First-principles data

At the DFT-PBE level, BaSrCaMgSi2O8 in No. 156 (-3% uniaxial strain along [0001]) shows an a-axis lattice constant of 5.565 Å, a lattice parameter c of 6.769 Å, a density of 4.331 g/cm^3, an avg. NN distance rNN of 1.835 Å, a shortest Si–neighbor distance in the first coordination shell of 1.597 Å and a longest Si–X distance (X = first-shell neighbor) of 1.656 Å.